We ran r2SCAN meta-GGA on the (0 1 1) surface plane of CuLiNaPtSn2 (space group P2_1/c, monoclinic) (remark: on (011), C next to Pt, O to Cu, Na and Sn) and found that its r2SCAN E_act for surface dissociation of CO2 (gas-phase initial state) is 0.17 eV, its E_a(CO2* dissociation, r2SCAN) is 1.11 eV, its E_TS for CO2 dissociation in r2SCAN is 0.17 eV and its r2SCAN dissociative adsorption energy of CO2 (adjacent fragments) is -0.55 eV. When Al7FeMo8O24 (space group Pm, monoclinic) is calculated with r2SCAN+U, the bulk modulus is 126 GPa. When K2PbSi3O9 (space group P63/m) is calculated with r2SCAN meta-GGA, the D_calc is 3.99 g/cm^3, the decomposition energy (negative if stable) is 16 meV/atom and the crystal binding energy relative to isolated atoms is 5.42 eV/atom. When Ge7Se3 (space group Amm2, orthorhombic) is calculated with r2SCAN+rVV10, the D_calc is 5.12 g/cm^3, the decomposition energy (negative if stable) is 93 meV/atom, the crystal binding energy relative to isolated atoms is 3.71 eV/atom and the density of states at the Fermi level is 0.10 per eV per atom.